DFT results

crystal, system, functional, unit-cell parameter a [angstrom], average distance from the impurity site to the 8 nearest atoms [angstrom], volume change per atom [%]
B2 GaNi, "point defect Pb_Ga, 1 out of 16", DFT-PBE, 2.950, 2.680, 3.270